Q: What does r2SCAN+U give for Rb2LiPuF6 (space group Fm-3m)?
A: The volume is 16.5 Å³/atom.

Task: estimate the r²SCAN result for BiSc2SbO8 (space group Cmmm).
Answer: shear modulus 89.0 GPa, Young's modulus 229 GPa, Poisson ratio 0.29, density 6.15 g/cm³, hydrostatic bulk modulus 174 GPa and universal anisotropy index 1.8

Q: What does r²SCAN give for Hf4Cu2AsP (space group Pm)?
A: The states at Fermi level with spin-orbit coupling is 0.52 per eV per atom.

Task: estimate the r²SCAN result for Sc6GaTe2 (space group P-62m).
Answer: volume 22.5 Å³/atom

Q: What does r²SCAN give for Ba2InTcO6 (space group Fm-3m)?
A: The magnetisation is 0.17 T and the spin polarisation at Fermi level is 100 %.

Task: estimate the r²SCAN result for Mn4Co11Ga5 (space group R-3m).
Answer: volume 11.6 Å³/atom

Task: estimate the HSE06 result for Pd6Ge2Si (space group P-62m).
Answer: calculated band gap 0.00 eV

Q: What does HSE06 give for PbCd2Ni2O6 (space group C2/m)?
A: The calculated band gap is 1.58 eV.